Relaxed structures from a DFT study of Zr on Ge's site in Ge4SeS3 (P-1)

They can include metastable forms and reference structures, such as a clean host or a free molecule. Learned potentials proposed many of the starting structures, and made any amorphous part.

A periodic cell (Ge31S24Se8Zr, charge +2), relaxed in HSE06:
64
Lattice="2.3529 -11.3034 -0.0003 -11.5463 -0.0593 -0.0006 -3.515 2.8268 -10.6645" pbc="T T T"
Zr -12.325 -7.656 -9.708
Ge -7.006 -7.303 -9.552
Ge -2.413 -1.626 -9.538
Ge -4.561 -4.573 -9.44
Ge -8.041 -1.759 -9.404
Ge -10.154 -4.589 -9.349
Ge -5.71 0.904 -9.345
Ge -11.601 1.097 -9.335
S -3.275 -7.978 -9.2
S -12.52 -5.152 -9.204
S -9.538 -7.793 -9.088
S -6.941 -4.951 -9.085
S -10.397 -2.194 -9.09
S -4.697 -2.174 -9.086
S -8.115 0.64 -9.082
S -14.028 0.89 -9.086
Se -6.404 -7.762 -7.087
S -3.932 -5.048 -7.128
Se -1.819 -2.056 -7.069
Se -0.705 -7.67 -6.999
S -9.761 -4.998 -6.974
S -5.23 0.635 -6.967
S -11.025 0.669 -7.024
Ge -3.828 -7.437 -6.854
Se -7.54 -2.144 -6.909
Ge -1.591 -4.62 -6.842
Ge -10.866 -1.735 -6.765
Ge -8.645 1.039 -6.757
Ge -9.733 -7.375 -6.666
Ge -7.379 -4.667 -6.681
Ge -5.029 -1.765 -6.679
Ge -2.9 1.098 -6.668
Ge -8.756 -1.221 -4.11
Ge -5.288 -3.889 -3.991
Ge -3.093 -1.115 -3.962
Ge -4.079 -9.545 -3.898
Ge -7.673 -6.757 -3.924
Ge -11.049 -3.941 -3.915
Ge -9.916 -9.525 -3.783
Ge -1.893 -6.773 -3.841
Se -5.157 -6.415 -3.765
S -8.676 -3.6 -3.665
S -2.92 -3.505 -3.681
Se -6.277 -0.77 -3.736
Se -12.111 -0.745 -3.692
S -7.544 -9.18 -3.58
S -1.738 -9.155 -3.46
Se -10.933 -6.449 -3.549
S -9.177 -0.759 -1.685
S -7.989 -6.361 -1.555
S -5.748 -3.57 -1.612
S -3.441 -0.759 -1.586
S -4.7 -9.182 -1.519
S -2.338 -6.284 -1.537
S -0.038 -3.397 -1.52
Ge -6.984 -9.699 -1.364
S 1.278 -9.244 -1.347
Ge -4.726 -6.694 -1.253
Ge -8.126 -3.934 -1.302
Ge -2.486 -3.853 -1.304
Ge -11.509 -1.123 -1.338
Ge -5.826 -1.178 -1.246
Ge -1.166 -9.706 -1.118
Ge -10.296 -6.829 -1.06

A periodic cell (Ge31S24Se8Zr, charge +1, net moment 1 μB), relaxed in HSE06 with forces of up to 0.10 eV/Å left:
64
Lattice="2.3529 -11.3034 -0.0003 -11.5463 -0.0593 -0.0006 -3.515 2.8268 -10.6645" pbc="T T T"
Zr -12.439 -7.595 -9.762
Ge -7.004 -7.341 -9.498
Ge -2.385 -1.62 -9.503
Ge -10.246 -4.59 -9.369
Ge -4.553 -4.586 -9.409
Ge -8.056 -1.749 -9.411
Ge -5.733 0.983 -9.362
Ge -11.576 1.078 -9.344
S -3.389 -7.948 -9.167
S -12.58 -5.052 -9.19
S -9.463 -7.825 -9.077
S -6.942 -4.966 -9.083
S -10.404 -2.178 -9.086
S -4.682 -2.178 -9.09
S -8.135 0.641 -9.079
S -13.986 0.854 -9.089
S -3.962 -5.027 -7.096
Se -6.419 -7.776 -7.027
Se -0.692 -7.68 -7.023
S -9.772 -5.003 -6.996
Se -1.815 -2.052 -7.035
S -5.219 0.644 -6.991
S -11.013 0.656 -7.016
Se -7.531 -2.153 -6.929
Ge -3.848 -7.427 -6.829
Ge -1.604 -4.617 -6.835
Ge -10.855 -1.743 -6.756
Ge -9.738 -7.388 -6.672
Ge -7.399 -4.679 -6.697
Ge -5.022 -1.749 -6.699
Ge -8.64 1.018 -6.743
Ge -2.884 1.109 -6.68
Ge -8.726 -1.24 -4.135
Ge -5.285 -3.885 -3.99
Ge -3.071 -1.104 -3.956
Ge -4.09 -9.537 -3.908
Ge -7.673 -6.784 -3.92
Ge -1.898 -6.764 -3.858
Ge -11.045 -3.939 -3.928
Ge -9.897 -9.536 -3.801
Se -6.249 -0.765 -3.757
Se -5.158 -6.413 -3.746
S -8.666 -3.622 -3.684
S -2.919 -3.499 -3.666
Se -12.084 -0.746 -3.677
S -7.533 -9.204 -3.564
Se -10.935 -6.446 -3.571
S -1.75 -9.148 -3.489
S -9.109 -0.81 -1.744
S -7.995 -6.357 -1.554
S -5.751 -3.566 -1.613
S -3.441 -0.739 -1.584
S -4.692 -9.203 -1.519
S -2.331 -6.282 -1.537
S -0.012 -3.405 -1.523
S 1.256 -9.229 -1.355
Ge -6.981 -9.77 -1.334
Ge -8.133 -3.928 -1.312
Ge -2.458 -3.849 -1.287
Ge -5.827 -1.169 -1.257
Ge -11.435 -1.12 -1.314
Ge -4.716 -6.722 -1.236
Ge -1.185 -9.677 -1.131
Ge -10.311 -6.813 -1.069

A periodic cell (Ge31S24Se8Zr, net moment 2 μB), relaxed in HSE06:
64
Lattice="2.3529 -11.3034 -0.0003 -11.5463 -0.0593 -0.0006 -3.515 2.8268 -10.6645" pbc="T T T"
Zr -12.509 -7.399 -9.877
Ge -7.012 -7.372 -9.484
Ge -10.309 -4.573 -9.371
Ge -4.529 -4.615 -9.364
Ge -8.043 -1.75 -9.404
Ge -2.264 -1.747 -9.42
Ge -5.71 1.03 -9.396
Ge -11.523 1.023 -9.341
S -3.443 -7.891 -9.202
S -9.456 -7.847 -9.1
S -6.941 -4.98 -9.077
S -12.645 -4.923 -9.149
S -4.626 -2.201 -9.08
S -10.395 -2.142 -9.072
S -13.891 0.64 -9.066
S -8.108 0.642 -9.085
Se -0.694 -7.735 -7.115
S -3.955 -5.042 -7.052
Se -6.422 -7.781 -7.009
S -9.799 -5.005 -7.013
S -5.184 0.642 -7.033
S -10.975 0.651 -6.998
Se -7.524 -2.146 -6.919
Se -1.776 -2.094 -6.932
Ge -3.846 -7.443 -6.845
Ge -1.575 -4.643 -6.774
Ge -9.774 -7.401 -6.704
Ge -7.426 -4.682 -6.707
Ge -10.814 -1.749 -6.727
Ge -5.005 -1.75 -6.716
Ge -8.609 1.021 -6.745
Ge -2.843 1.074 -6.705
Ge -8.749 -1.218 -4.092
Ge -5.278 -3.882 -3.968
Ge -4.1 -9.542 -3.903
Ge -7.689 -6.766 -3.911
Ge -1.913 -6.775 -3.896
Ge -11.073 -3.898 -3.926
Ge -3.043 -1.112 -3.946
Ge -9.916 -9.534 -3.797
Se -6.255 -0.768 -3.76
Se -10.944 -6.441 -3.679
Se -5.169 -6.419 -3.743
S -8.674 -3.603 -3.685
S -2.909 -3.511 -3.651
S -7.551 -9.193 -3.569
Se -12.069 -0.747 -3.625
S -1.752 -9.157 -3.518
S -9.105 -0.812 -1.704
S -8.059 -6.332 -1.552
S -2.327 -6.314 -1.557
S -5.763 -3.554 -1.606
S -3.438 -0.721 -1.58
S -4.708 -9.203 -1.523
S 0.018 -3.491 -1.539
S 1.214 -9.148 -1.385
Ge -7.022 -9.765 -1.338
Ge -8.162 -3.911 -1.316
Ge -2.401 -3.882 -1.281
Ge -5.823 -1.151 -1.259
Ge -10.421 -6.683 -1.17
Ge -4.717 -6.732 -1.235
Ge -11.457 -1.114 -1.223
Ge -1.206 -9.643 -1.146

A periodic cell (Ge31S24Se8Zr), relaxed in HSE06:
64
Lattice="2.3529 -11.3034 -0.0003 -11.5463 -0.0593 -0.0006 -3.515 2.8268 -10.6645" pbc="T T T"
Zr -12.528 -7.564 -9.827
Ge -7.001 -7.349 -9.497
Ge -2.38 -1.593 -9.51
Ge -10.297 -4.591 -9.411
Ge -4.558 -4.568 -9.402
Ge -8.081 -1.717 -9.424
Ge -11.543 1.052 -9.369
Ge -5.727 1.066 -9.421
S -3.436 -7.895 -9.163
S -12.623 -5.039 -9.199
S -9.443 -7.847 -9.116
S -6.952 -4.959 -9.095
S -10.426 -2.158 -9.086
S -4.686 -2.153 -9.102
S -8.176 0.668 -9.097
S -13.964 0.888 -9.122
S -3.983 -5.006 -7.086
Se -6.434 -7.774 -7
Se -0.7 -7.657 -7.049
S -9.787 -5.014 -7.031
Se -1.824 -2.031 -7.018
S -11.017 0.651 -7.015
S -5.205 0.673 -7.027
Se -7.546 -2.132 -6.941
Ge -3.874 -7.414 -6.814
Ge -1.621 -4.59 -6.842
Ge -10.857 -1.746 -6.753
Ge -8.646 1.013 -6.757
Ge -9.743 -7.4 -6.717
Ge -7.423 -4.667 -6.72
Ge -5.033 -1.714 -6.707
Ge -2.875 1.137 -6.713
Ge -8.703 -1.226 -4.105
Ge -5.268 -3.878 -3.951
Ge -4.078 -9.533 -3.883
Ge -7.656 -6.816 -3.889
Ge -1.88 -6.751 -3.853
Ge -11.033 -3.907 -3.882
Ge -3.034 -1.083 -3.93
Ge -9.867 -9.546 -3.804
Se -6.209 -0.77 -3.785
Se -5.143 -6.419 -3.725
S -8.645 -3.624 -3.696
Se -10.918 -6.431 -3.587
S -2.902 -3.481 -3.641
Se -12.041 -0.735 -3.608
S -7.523 -9.226 -3.505
S -1.719 -9.142 -3.514
S -9.025 -0.87 -1.719
S -5.764 -3.534 -1.596
S -3.438 -0.711 -1.573
S -4.674 -9.219 -1.507
S -8.003 -6.355 -1.537
S -2.316 -6.28 -1.53
S 0.015 -3.389 -1.491
S 1.231 -9.208 -1.363
Ge -8.153 -3.909 -1.321
Ge -2.417 -3.84 -1.263
Ge -5.85 -1.128 -1.266
Ge -7.041 -9.856 -1.248
Ge -1.223 -9.646 -1.154
Ge -4.7 -6.762 -1.214
Ge -11.411 -1.032 -1.211
Ge -10.331 -6.784 -1.082

A periodic cell (Ge31S24Se8Zr, charge +2), relaxed in DD-RSH-CAM:
64
Lattice="2.3529 -11.3034 -0.0003 -11.5463 -0.0593 -0.0006 -3.515 2.8268 -10.6645" pbc="T T T"
Zr -12.323 -7.655 -9.703
Ge -7.009 -7.301 -9.568
Ge -2.416 -1.625 -9.552
Ge -10.154 -4.592 -9.353
Ge -4.561 -4.573 -9.447
Ge -8.043 -1.759 -9.413
Ge -5.708 0.904 -9.349
Ge -11.602 1.095 -9.339
S -3.274 -7.979 -9.2
S -12.522 -5.15 -9.206
S -9.542 -7.795 -9.088
S -6.942 -4.949 -9.09
S -10.399 -2.195 -9.093
S -4.7 -2.174 -9.089
S -8.116 0.641 -9.085
S -14.031 0.892 -9.089
Se -6.406 -7.761 -7.091
S -3.932 -5.047 -7.128
Se -1.822 -2.053 -7.072
Se -0.709 -7.667 -6.993
S -9.76 -4.998 -6.972
S -5.231 0.635 -6.965
S -11.023 0.668 -7.021
Ge -3.826 -7.437 -6.851
Se -7.541 -2.143 -6.909
Ge -1.59 -4.619 -6.839
Ge -10.864 -1.737 -6.761
Ge -8.642 1.038 -6.753
Ge -9.731 -7.377 -6.66
Ge -7.376 -4.67 -6.678
Ge -5.025 -1.767 -6.674
Ge -2.899 1.095 -6.664
Ge -8.758 -1.221 -4.12
Ge -5.29 -3.888 -3.995
Ge -3.097 -1.114 -3.97
Ge -4.078 -9.543 -3.902
Ge -7.677 -6.754 -3.929
Ge -11.052 -3.943 -3.92
Ge -9.918 -9.524 -3.786
Ge -1.896 -6.772 -3.842
Se -5.156 -6.417 -3.766
S -8.678 -3.602 -3.666
S -2.921 -3.505 -3.683
Se -6.274 -0.772 -3.736
Se -12.11 -0.749 -3.697
S -7.544 -9.177 -3.585
S -1.737 -9.153 -3.457
Se -10.931 -6.453 -3.544
S -9.176 -0.758 -1.688
S -7.985 -6.359 -1.552
S -5.746 -3.572 -1.608
S -3.439 -0.761 -1.585
S -4.695 -9.183 -1.516
S -2.336 -6.283 -1.533
S -0.037 -3.4 -1.517
Ge -6.984 -9.694 -1.363
S 1.281 -9.247 -1.341
Ge -8.127 -3.931 -1.297
Ge -2.488 -3.849 -1.299
Ge -11.511 -1.124 -1.335
Ge -4.725 -6.694 -1.244
Ge -5.825 -1.179 -1.237
Ge -1.163 -9.708 -1.106
Ge -10.291 -6.833 -1.044

A periodic cell (Ge31S24Se8Zr, charge +1, net moment 1 μB), relaxed in DD-RSH-CAM with forces of up to 0.18 eV/Å left:
64
Lattice="2.3529 -11.3034 -0.0003 -11.5463 -0.0593 -0.0006 -3.515 2.8268 -10.6645" pbc="T T T"
Zr -12.444 -7.59 -9.753
Ge -7.007 -7.339 -9.51
Ge -2.387 -1.617 -9.515
Ge -10.246 -4.593 -9.374
Ge -4.553 -4.586 -9.414
Ge -8.057 -1.749 -9.419
Ge -5.73 0.984 -9.367
Ge -11.575 1.074 -9.348
S -3.388 -7.946 -9.169
S -12.582 -5.053 -9.194
S -9.469 -7.827 -9.08
S -6.943 -4.963 -9.088
S -10.406 -2.179 -9.09
S -4.686 -2.177 -9.093
S -8.134 0.643 -9.083
S -13.99 0.861 -9.096
S -3.961 -5.027 -7.096
Se -6.42 -7.776 -7.029
Se -0.696 -7.677 -7.023
S -9.771 -5.004 -6.996
Se -1.818 -2.05 -7.037
S -5.218 0.643 -6.991
S -11.011 0.654 -7.013
Se -7.532 -2.152 -6.929
Ge -3.844 -7.428 -6.824
Ge -1.603 -4.618 -6.833
Ge -10.853 -1.746 -6.752
Ge -9.736 -7.39 -6.668
Ge -7.397 -4.681 -6.694
Ge -5.018 -1.751 -6.693
Ge -8.638 1.016 -6.74
Ge -2.883 1.107 -6.679
Ge -8.726 -1.24 -4.144
Ge -5.287 -3.885 -3.993
Ge -3.074 -1.102 -3.962
Ge -4.093 -9.537 -3.911
Ge -7.676 -6.782 -3.925
Ge -1.901 -6.762 -3.86
Ge -11.048 -3.938 -3.932
Ge -9.899 -9.535 -3.803
Se -6.245 -0.767 -3.758
Se -5.155 -6.416 -3.747
S -8.667 -3.624 -3.686
S -2.919 -3.498 -3.668
Se -12.084 -0.748 -3.678
S -7.534 -9.202 -3.565
Se -10.934 -6.447 -3.568
S -1.751 -9.147 -3.488
S -9.103 -0.813 -1.746
S -7.991 -6.356 -1.552
S -5.75 -3.567 -1.608
S -3.439 -0.739 -1.583
S -4.69 -9.203 -1.514
S -2.329 -6.282 -1.533
S -0.012 -3.408 -1.517
Ge -6.982 -9.771 -1.331
S 1.26 -9.234 -1.347
Ge -8.135 -3.925 -1.307
Ge -2.461 -3.847 -1.282
Ge -11.431 -1.119 -1.31
Ge -4.715 -6.721 -1.227
Ge -5.827 -1.169 -1.248
Ge -1.184 -9.677 -1.123
Ge -10.307 -6.815 -1.056

A periodic cell (Ge31S24Se8Zr, net moment 2 μB), relaxed in DD-RSH-CAM:
64
Lattice="2.3529 -11.3034 -0.0003 -11.5463 -0.0593 -0.0006 -3.515 2.8268 -10.6645" pbc="T T T"
Zr -12.513 -7.404 -9.862
Ge -7.019 -7.369 -9.5
Ge -10.302 -4.578 -9.378
Ge -4.528 -4.616 -9.372
Ge -8.043 -1.752 -9.415
Ge -2.268 -1.745 -9.433
Ge -5.706 1.027 -9.405
Ge -11.519 1.016 -9.346
S -3.436 -7.891 -9.204
S -12.642 -4.935 -9.154
S -9.465 -7.85 -9.105
S -6.942 -4.976 -9.084
S -4.631 -2.2 -9.084
S -10.398 -2.146 -9.075
S -13.893 0.648 -9.077
S -8.108 0.643 -9.092
Se -0.702 -7.728 -7.114
S -3.955 -5.042 -7.05
Se -6.426 -7.78 -7.013
S -9.798 -5.005 -7.011
S -10.972 0.648 -6.996
S -5.183 0.641 -7.033
Se -7.526 -2.143 -6.919
Se -1.78 -2.089 -6.935
Ge -3.846 -7.442 -6.838
Ge -1.576 -4.641 -6.769
Ge -9.773 -7.401 -6.7
Ge -7.422 -4.683 -6.704
Ge -10.812 -1.753 -6.723
Ge -5.003 -1.752 -6.71
Ge -8.606 1.019 -6.743
Ge -2.843 1.073 -6.707
Ge -8.748 -1.219 -4.102
Ge -5.281 -3.881 -3.971
Ge -3.045 -1.11 -3.952
Ge -4.1 -9.541 -3.905
Ge -7.689 -6.762 -3.914
Ge -1.916 -6.772 -3.894
Ge -11.076 -3.893 -3.929
Ge -9.917 -9.532 -3.796
Se -6.25 -0.77 -3.76
Se -10.942 -6.44 -3.677
Se -5.165 -6.421 -3.744
S -8.675 -3.605 -3.687
S -2.911 -3.509 -3.654
S -7.551 -9.191 -3.571
Se -12.065 -0.748 -3.627
S -1.752 -9.155 -3.514
S -9.1 -0.816 -1.705
S -2.324 -6.311 -1.55
S -5.762 -3.558 -1.6
S -3.435 -0.724 -1.577
S -4.706 -9.204 -1.516
S -8.053 -6.332 -1.547
S 0.016 -3.484 -1.531
S 1.216 -9.153 -1.373
Ge -7.022 -9.767 -1.336
Ge -8.165 -3.908 -1.311
Ge -2.409 -3.875 -1.275
Ge -10.416 -6.681 -1.16
Ge -4.717 -6.731 -1.226
Ge -5.823 -1.152 -1.249
Ge -11.453 -1.116 -1.224
Ge -1.208 -9.646 -1.134

A periodic cell (Ge31S24Se8Zr), relaxed in DD-RSH-CAM with forces of up to 0.14 eV/Å left:
64
Lattice="2.3529 -11.3034 -0.0003 -11.5463 -0.0593 -0.0006 -3.515 2.8268 -10.6645" pbc="T T T"
Zr -12.504 -7.566 -9.796
Ge -7.013 -7.34 -9.527
Ge -2.393 -1.589 -9.535
Ge -10.283 -4.589 -9.404
Ge -4.556 -4.568 -9.411
Ge -8.079 -1.717 -9.438
Ge -5.724 1.048 -9.408
Ge -11.556 1.053 -9.369
S -3.414 -7.903 -9.16
S -12.611 -5.051 -9.197
S -9.484 -7.844 -9.125
S -6.95 -4.955 -9.1
S -10.425 -2.16 -9.087
S -4.688 -2.158 -9.103
S -8.172 0.672 -9.102
S -13.981 0.905 -9.126
S -3.978 -5.009 -7.087
Se -6.435 -7.772 -7.013
Se -0.714 -7.657 -7.026
S -9.778 -5.017 -7.02
Se -1.826 -2.035 -7.029
S -11.011 0.648 -7.013
S -5.201 0.664 -7.008
Se -7.542 -2.133 -6.945
Ge -3.873 -7.418 -6.806
Ge -1.619 -4.589 -6.828
Ge -9.745 -7.406 -6.714
Ge -7.411 -4.67 -6.713
Ge -10.856 -1.749 -6.746
Ge -5.024 -1.724 -6.693
Ge -8.64 1.015 -6.749
Ge -2.87 1.129 -6.7
Ge -8.702 -1.223 -4.12
Ge -5.278 -3.863 -3.967
Ge -4.081 -9.526 -3.9
Ge -7.659 -6.809 -3.894
Ge -1.885 -6.751 -3.856
Ge -11.036 -3.907 -3.9
Ge -3.04 -1.074 -3.941
Ge -9.88 -9.543 -3.802
Se -6.206 -0.76 -3.778
Se -5.144 -6.405 -3.722
S -8.649 -3.624 -3.702
Se -10.921 -6.429 -3.58
S -2.907 -3.477 -3.65
Se -12.039 -0.738 -3.62
S -7.527 -9.223 -3.517
S -1.725 -9.141 -3.503
S -9.03 -0.865 -1.726
S -5.764 -3.545 -1.594
S -3.434 -0.714 -1.572
S -4.675 -9.224 -1.504
S -7.997 -6.352 -1.537
S -2.316 -6.278 -1.526
S 0.019 -3.389 -1.493
Ge -7.038 -9.849 -1.263
S 1.242 -9.214 -1.345
Ge -8.158 -3.899 -1.317
Ge -2.419 -3.833 -1.265
Ge -5.851 -1.137 -1.253
Ge -4.7 -6.765 -1.207
Ge -11.415 -1.04 -1.222
Ge -1.217 -9.653 -1.138
Ge -10.323 -6.786 -1.066
